Within PBEsol+DMFT, MnAg₂AuS₄ (I4̄2m) (+1% (001) biaxial strain, out-of-plane dimension fixed) is found to have a long-time d-shell moment in the paramagnet (maximum over sites) of 2.904 Bohr magnetons and a max. d-shell μ_inst of 3.281 Bohr magnetons.
AgBa₂ReO₆ (Fm3̄m) was studied in DFT-LDA (remark: doubtful: it includes the strain energy of another functional's geometry), where its E_form equals -2.28 eV/atom.
Within HISS+SOC, LaAgGa₂Al (Imm2) is found to have a calculated energy band gap of 0.00 eV.
RhPt₃ (Pm3̄m) was studied in HSEsol, where its calculated energy band gap equals 0.00 eV.
Mg₄ZnSe₅ (I4̄m2) was studied in SCAN+rVV10, where its E_form equals -1.29 eV/atom.
Within GGA-PBEsol, Sr₂Au₂NiO₂Se₂ (I4/mmm) (remark: doubtful) is found to have a highest spin moment of any atom of 0.307 Bohr magnetons.
HgSb2Te2Cl2 (C2/m) was studied in r²SCAN (remark: doubtful), where its mean high-frequency relative permittivity equals 10.05 and its polarization-averaged long-wavelength refractive index equals 3.170.
Within N12, Cs3TaSeTe3 (R3m) (remark: doubtful: it includes the strain energy of another functional's geometry) is found to have an E_form of -0.80 eV/atom.
Within GGA-PBEsol, BeZn₂SeTe₂ (P3m1) is found to have a C13 of 33.04 GPa, a C33 of 116.3 GPa, a C44 of 25.45 GPa, a ν_VRH of 0.284, a polycrystalline longitudinal sound velocity of 4.234 km/s and a transverse acoustic velocity v_T in polycrystalline form of 2.326 km/s.
In₃AlN₃As (Cm) was studied in MACE-MPA-0 (machine-learned potential), where its lowest optical-branch frequency at the BZ center (negative for an imaginary mode) equals 60.32 cm^-1.
TiNbWAl (P4mm) (at 5 GPa) was studied in vdW-DF3-opt2, where its DOS near E_F (about ±0.2 eV) equals 0.540 states/eV per atom and its mean Fermi speed equals 2.879 10⁵ m/s.
PbMg₄SeTe₄ (I4/mmm) was studied in r²SCAN (remark: without LO-TO splitting), where its highest-frequency Γ mode without LO–TO splitting equals 215 cm^-1.
IrNiCu₂ (P4mm) was studied in r²SCAN, where its unit-cell parameter a equals 2.620 Å, its lattice parameter c equals 7.006 Å, its calculated density equals 13.05 g cm⁻³ and its average nearest-neighbor distance equals 2.513 Å.
α-CaF₂ (under uniaxial strain of -2.25% in the [111] direction) was studied in GGA-PBEsol, where its energy relative to the unstrained structure equals 2.206 meV/atom and its uniaxial stress (tension positive) equals -2.110 GPa.
Within GGA-PBEsol, Y₃AuAl₃Ge₂ (P6̄2m) is found to have a V/N of 19.8 Å^3/atom.
Within GGA-PBEsol, Ti₂MoPd (P4/mmm) is found to have a C13 of 117.5 GPa, a C33 of 297.2 GPa, a C44 of 41.32 GPa, an orientationally averaged unscreened plasma frequency of 4.243 eV, an intraband plasma frequency ω_p (E ∥ ab) of 4.472 eV and an intraband plasma frequency ω_p (E ∥ c) of 3.745 eV.
Within MACE-MPA-0 (machine-learned potential), La₆MnZnN₂ (I4/mmm) (+2.4% (110) biaxial strain, out-of-plane dimension fixed) is found to have a lowest optical-branch frequency at the BZ center (negative for an imaginary mode) of 46.52 cm^-1.
Within HISS, Nb3CrC4 (Pm-3m) (+2% biaxial strain in the (001) plane) is found to have a V/N of 11.0 Å^3/atom.
Within r²SCAN, Sc₄PtAg₃ (P4/mmm) is found to have a calculated density of 7.496 g cm⁻³, an average nearest-neighbor distance of 2.908 Å, a unit-cell parameter a of 3.378 Å, a lattice parameter c of 13.56 Å and a mean bond length between the Pt site and its 8 nearest neighbours of 2.851 Å.
Within PET-OMat-S (machine-learned potential), CaAgZnSi₂ (I4̄m2) (biaxially strained by +1.5% in the (001) plane) (remark: without LO-TO splitting) is found to have a highest-frequency Γ mode without LO–TO splitting of 438 cm^-1.
Within r²SCAN, HfTiPd₂Cu₂Al₂ (P4̄m2) is found to have a resistivity ρ at 300 K of 40.9 μΩ·cm.
Within GGA-PBEsol, Ni₂PdIn (P4/mmm) (remark: doubtful) is found to have a mean Fermi speed of 2.507 10⁵ m/s.
Within OFR2, CdZn₂Te₃ (P31m) (remark: doubtful: it includes the strain energy of another functional's geometry) is found to have an E_form of -0.47 eV/atom.
BaO₃ (Aea2) was studied in r²SCAN, where its total (electronic + ionic) dielectric constant equals 10.2.
Pd₃S₂ (R32) was studied in r²SCAN, where its resistivity ρ at 300 K equals 33.7 μΩ·cm.
LiCa₂NTe (P4/mmm) was studied in GGA-PBEsol (remark: doubtful: the gap is so narrow that the bands may be inverted), where its m_h* (harmonic average over directions) equals 0.303 mₑ.
CuAuAl₂O₄ (P6̄m2) (superlattice with 1/1 periodicity) was studied in r²SCAN, where its κ_l,avg (300 K) equals 35.97 W m⁻¹ K⁻¹, its lattice thermal conductivity κ_⊥ (normal to c) at room temperature equals 40.89 W m⁻¹ K⁻¹, its phonon thermal conductivity along the c-axis at room temperature equals 26.12 W m⁻¹ K⁻¹ and its isotopically pure lattice thermal conductivity κ_pure at room temperature, averaged over x, y and z equals 36.19 W m⁻¹ K⁻¹.
InAl₄P₅ (R3m) was studied in r²SCAN, where its m_h* (harmonic average over directions) equals 0.392 mₑ.
tetragonal perovskite SrHfO₃ (biaxially strained by +1% in the (001) plane) was studied in PET-OMAD-S+D3(BJ) (machine-learned potential), where its V/N equals 13.4 Å^3/atom.
NaSr₂CsCl₆ (R3) was studied in r²SCAN, where its total (electronic + ionic) dielectric constant equals 7.0.
Within DFT-LDA, Hf2Mo3Cr (R-3m) is found to have a V/N of 16.4 Å^3/atom.
Within HSE, D022 VPt₃ (I4/mmm) (biaxially strained by +3% in the (100) plane) is found to have a calculated energy band gap of 0.00 eV.